First-principles data

crystal & space group & method & remark & lowest q = 0 optical phonon frequency ν_opt (minus sign if imaginary) [cm⁻¹] \\
\hline
MgBaAsH & P3m1 & SevenNet-0 (machine-learned potential) & - & 82.60 \\
Sc3Pd2Zn3 & P-62m & MACE-MPA-0 (machine-learned potential) & - & 63.07 \\
AlPd4Sc5 & P4/mmm & DFT (PBEsol) & - & 54.95 \\
NbTa10 & C2/m & SevenNet-l3i5 (machine-learned potential) & - & 60.53 \\
MgInBi & Pnma & DFT (PBEsol) & - & 26.00 \\
NiFe2Mn & I4/mmm & DFT (PBEsol) & doubtful & 198.0 \\
Al5Co4Si & C2/m & PET-OMat-S (machine-learned potential) & - & 114.9 \\
Ti2NbCN2 & I4/mmm & PET-MAD-S 1.6 (machine-learned potential) & - & 170.6 \\
Hf2Ti2C3N & R-3m & DFT (PBEsol) & - & 112.7 \\
NiMnSrAs2 & I-4m2 & SevenNet-l3i5 (machine-learned potential) & - & 77.86 \\
Sr2CaAg6 & P6/mmm & PET-OMAD-S (machine-learned potential) & - & 45.45 \\
Ta3CSe3 & R-3 & rVV10 & - & 37.79 \\
HfCrAl4 & Pmma & MACE-MPA-0 (machine-learned potential) & - & 65.66 \\
Cd2Mg2STe3 & Cm & PET-OMAD-S+D3(BJ) (machine-learned potential) & - & 26.98 \\
Sc3PtGa5 & P-62m & DFT (PBEsol) & - & 96.69 \\
Mo2WO6 & P42/mnm & DFT (PBEsol) & - & 135.1 \\